| formula | case | method | density of electronic states g(E) within roughly 0.2 eV on either side of the Fermi level [states/eV per atom] |
|---|---|---|---|
| B2 CoGa(110) slab | d_slab = 8.2 Å | GGA-PBE | 0.810 |